Calculated properties

La4CuO7 (space group C2/m), at 10 GPa by r2SCAN -> longest La–X distance (X = first-shell neighbor) 2.752 Å, volumetric change -6.628 %
orthorhombic LaInO3, +2.4% biaxial strain in the (001) plane by r2SCAN -> longest La–X distance (X = first-shell neighbor) 3.016 Å, out-of-plane strain normal to (001) -2.405 %